DFT results

Formula & Case & Method & Remark & Result \\
\hline
the Σ51 (117)[1-10] symmetric tilt grain boundary in fcc Cu & pulled along its normal at 0 K with the lateral lattice held, 48-site bicrystal 2.5 Å across at its narrowest with boundaries 12 Å apart, 450 eV cutoff, strain counted from the clean bicrystal's length, tension positive & r²SCAN & - & normal stress (at 16.5% strain) 17.3 GPa; normal stress (at 17.25% strain) 17.5 GPa \\
wurtzite GaN & lithium-zinc pair (LiGa–ZnGa), total spin moment of 2 μB in the -1 charge state and 1 μB in the -2 charge state & r²SCAN & the pair isn't bound at some charges; such values missed their lab check & relaxation energy (charge -1, from the geometry of charge -2) 0.20 eV; Huang Rhys factor (charge -1, from the geometry of charge -2) 3.3; effective phonon energy (charge -1, along the -1/-2 configuration coordinate) 31 meV; relaxation energy (charge -2, from the geometry of charge -1) 0.23 eV; Huang Rhys factor (charge -2, from the geometry of charge -1) 3.8; effective phonon energy (charge -2, along the -1/-2 configuration coordinate) 40 meV \\
hydrogen-terminated silicon (100)-(2×1) with one hydrogen atom at each end of every dimer & gain peak (mostly the antisymmetric C-H stretch of CH3 bonded to Al) in the infrared difference spectrum (after less before, reacting groups only, field normal to the surface, 20 cm-1 line width) of the step Si-H* + AlMe3 → Si-AlMe2* + CH4, 1.2 nm² supercell & r²SCAN+rVV10 & not checked against measurements; the product may have lower forms & infrared intensity gained (per cell, as that of one line of the same height) 11 km/mol \\
a-In-Ga-O (cation ratio In:Ga = 1:2) & metal atom (of those within 4 Å) whose 1s level changes most at interstitial H (charge +1) & LAK on r²SCAN geometries & such values missed their lab check; a learned potential made the glass; some sites include a lasting rearrangement of the glass & size of the quadrupole coupling C_Q of ⁷¹Ga (mean over 21 sites where that is Ga) 19.8 MHz; size of the quadrupole coupling C_Q of ⁷¹Ga (lowest of 21 sites where that is Ga) 6.8 MHz; size of the quadrupole coupling C_Q of ⁷¹Ga (highest of 21 sites where that is Ga) 34.7 MHz; scatter (1σ) of the size of the quadrupole coupling C_Q of ⁷¹Ga (over 21 sites where that is Ga) 7.3 MHz; size of the quadrupole coupling C_Q of ⁷¹Ga (mean over the 11 sites where it's bonded to 4 O) 18.0 MHz; size of the quadrupole coupling C_Q of ⁷¹Ga (mean over the 10 sites where it's bonded to 5 O) 21.7 MHz \\
a-Ga-Zn-O (cation ratio Ga:Zn = 1:2) & Ga atom (bonded to 4 O; 3.46 Å from the defect) at interstitial H (charge -1; as H on metal; nearest metals Zn at 1.6 Å, Zn at 1.7 Å, Ga at 2.7 Å, Zn at 3.0 Å and Ga at 3.5 Å) & LAK on r²SCAN geometries & such values missed their lab check; a learned potential made the glass; usually not the lowest form at this charge; includes a lasting rearrangement of the glass; the sign means little, as η is near 1 & quadrupole coupling C_Q of ⁷¹Ga -16.4 MHz \\
H-covered Ge(001)-2×1 & reaction BCl3(g) + H* → BCl2* + HCl(g) (exchange with a surface group; the two bonds swap partners) at a surface Sn atom next to Ge, 2.56 nm² cell & ωB97M-V//r²SCAN+rVV10 & not checked against measurements & activation barrier (from the adsorbed state) 1.69 eV; transition-state energy (relative to the separated reactants) 1.34 eV; reverse barrier (from the adsorbed products) 1.02 eV; overall barrier (largest rise from any state to a later one, desorption included) 1.69 eV \\
dissociation of adsorbed CH3C(C)NCCH2 into adsorbed CH3CC and CH2CN on Al/Cu-terminated η2-CuAl(001) (axis setting b < c < a) & - & RPBE//rev-vdW-DF2 & - & activation barrier from the adsorbed reactant 1.24 eV \\
In-Ga-Zn oxide (amorphous, 2:3:1 metal atomic ratio) & O atom (bonded to 1 Ga and 3 Zn; 3.75 Å from the defect) at an O vacancy (charge 0; the missing O was bonded to 3 In; nearest metals In at 1.8 Å, In at 2.0 Å, In at 2.5 Å, Zn at 3.4 Å and Ga at 3.5 Å) & r²SCAN & such values missed their lab check; a learned potential made the glass & quadrupole coupling C_Q of ¹⁷O -1.74 MHz; field-gradient asymmetry η 0.59 \\